Computed values

compound  symmetry  theory  result
tetragonal Be2 Cd1 Se4 Zn1  I-4, tetragonal  PET-OMat-S (machine-learned potential)  volume 21.5 Å^3/atom
orthorhombic Hf1 N4 Ta1 Ti2  Pmm2, orthorhombic  hybrid DFT (HSE06)  enthalpy of formation -1.57 eV per atom